Computed values

black P(010) surface by r2SCAN+rVV10 -> surface energy 0.22 J/m²
BaB6 (space group Pm-3m) by r2SCAN -> formation energy -0.50 eV per atom [experimental value: formation enthalpy = -79.6 kcal/mol (298 K)]
tetragonal Ga(NO2)(NO3)4 (space group I-4) by a learned potential, harmonic, on a structure that the potential relaxed and DFT didn't -> lowest optical phonon at Γ (negative if imaginary) by a learned potential -5 cm⁻¹, highest phonon at Γ without the LO shift by a learned potential 2444 cm⁻¹, lowest phonon among the waves that double the cell (negative if imaginary) by a learned potential -17 cm⁻¹, most imaginary phonon (negative, or 0 if there is none) by a learned potential -18 cm⁻¹, top of the phonon spectrum by a learned potential 2452 cm⁻¹
tetragonal Sc2Sb (space group P4/nmm), elements: metals by r2SCAN -> energy of the cheapest swap of two unlike atoms 4.15 eV
tetragonal CsAuI2Br (space group I4/mmm) by r2SCAN+rVV10 -> shear modulus 5 GPa, Young's modulus 14 GPa
La2Ti2O7 (space group Cmc21) by HSE06 -> formation energy -3.48 eV per atom
ZrPdCu (space group I4mm) by r2SCAN+rVV10 -> volume 16.1 Å³ per atom
orthorhombic Sr5Nb5O17 (space group Immm), point defect V_O⁰, O-rich by PBEsol -> formation energy 5.19 eV
cubic LiTiCoSi (space group F-43m) by r2SCAN+rVV10 -> net magnetic moment 0.00 μB per atom
rhombohedral InSiS3 (space group R-3) by r2SCAN -> bulk modulus 27 GPa
rhombohedral CaZrO3 (space group R3c) by HSE06 -> theoretical least direct gap 6.20 eV, density 4.52 g/cm³, energy above competing phases 9 meV/atom [experimental value: CaZrO3 (perovskite type, Pnma): density = 4.621 g/cm³ (X-ray cell volume)]
monoclinic MnW7Si16O48 (space group C2) by r2SCAN+U -> largest atomic moment 4.04 μB, magnetisation 0.22 T, lead of parallel spins over the best other order 1 meV per magnetic atom